DFT results

* WMoS2Te2 in Cm, monoclinic: PET-MAD-S 1.6+D3(BJ) (machine-learned potential) formation enthalpy -0.55 eV atom⁻¹
* (010) Fe2Co2PtNi surface in Amm2, orthorhombic, film 7.3 angstroms in thickness: PBEsol mean nearest-neighbor separation 2.454 Å, slab thickness between the outermost nuclei 5.576 Å, minimum interatomic distance 2.404 Å
* K9Te3H2F in P-3m1, trigonal: PBE0 calculated bandgap 4.60 eV
* Cd5Hg2ZnSe8 in P1: HSE06 calculated max. energy gap near EF 1.112 eV, calculated HOMO-LUMO energy gap ΔEHL 1.112 eV
* (11-20) TaWN2 surface in P-6m2, hexagonal, film 7.3 angstroms in thickness: PET-OMat-S (machine-learned potential) specific surface energy 2.03 J/m^2
* (010) Ta2NbCN2 surface in Amm2, orthorhombic, film 4.6 angstroms in thickness: PBE work function φ 4.38 eV
* CuPt-ordered InGaSb2 in R3m, rhombohedral: PBE+D3(BJ) calculated bandgap 0.00 eV [measured: Ga0.5In0.5Sb (alloy, F-43m): band gap 0.34 eV]
* GeTe, (11-20) film, about 8 Å thick: rev-vdW-DF2 calculated min. direct gap 0.834 eV
* Zr3WTiC5 in R3m, rhombohedral: r²SCAN+SOC (remark: doubtful: it includes the strain energy of another functional's geometry) formation enthalpy -0.81 eV atom⁻¹
* RbK3Hg2O4 in Amm2, orthorhombic: PBE+D3(BJ) (remark: doubtful: it includes the strain energy of another functional's geometry) energy of mixing ΔE_mix (reference states: K2HgO2 and Rb2HgO2, both in space group I4/mmm) 6.834 meV per atom
* (110) CsCl-type iron rhodium surface, film 10.5 angstroms in thickness: r²SCAN magnetic moment 2.19 μ_B/atom
* SrEuSi3Ge in Imm2, orthorhombic: PET-OMat-S (machine-learned potential) average volume per atom 22.7 Å³ per atom